DFT results

compound	space group	system	functional	remark	result
monoclinic hafnium oxide	-	Os_Hf defect, charge state +2, total spin 1, approximate point group C1	r²SCAN on HSE06 geometries	-	spin population summed over all Hf atoms 0.03 electrons; spin population summed over all O atoms 0.71 electrons; spin population summed over all Os atoms 1.27 electrons
m-zirconia	-	O_i-Hf_Zr, defect charge +1, electron spin 1/2, point symmetry ~C1	HSE06	this charge is never the stable one	spin population summed over all Hf atoms 0.00 electrons; spin population summed over all O atoms 1.03 electrons; spin population summed over all Zr atoms -0.03 electrons
zircon-type hafnium silicate	-	Ni_Hf defect, charge state 0, total spin 1, approximate point group C1	PBEsol on HSE06 geometries	-	spin population summed over all Hf atoms 0.01 electrons; spin population summed over all Ni atoms 1.62 electrons; spin population summed over all O atoms 0.35 electrons; spin population summed over all Si atoms 0.01 electrons
ordered Hf0.5Zr0.5O2	Pc	V_Zr-W_Hf, ferroelectric orthorhombic phase with alternating (001) planes of Hf and Zr, q = -3, S = 1/2, near-C1 symmetry	HSE06	-	spin population summed over all Hf atoms 0.01 electrons; spin population summed over all O atoms 0.20 electrons; spin population summed over all W atoms 0.77 electrons; spin population summed over all Zr atoms 0.03 electrons
β-silicon nitride	P6_3/m	Si_N-Hf_Si, q = 0, S = 1/2, 3-fold coordinated N site with a mean Si–N distance of 1.74 Å, approximate C1 symmetry	HSE06	-	spin population summed over all Hf atoms 0.20 electrons; spin population summed over all N atoms 0.24 electrons; spin population summed over all Si atoms 0.56 electrons